Computed values

Within DFT (r2SCAN), CaHfN2 (R-3m) is found to have a largest eigenvalue of κ_lat (r2SCAN, phonon BTE, T = 300 K) of 16.83 W/m·K.
ThOTe (thorium oxytelluride) (P4/nmm) was studied in r2SCAN+rVV10, where its largest eigenvalue of κ_lat (r2SCAN, phonon BTE, T = 300 K) equals 6.79 W/m·K.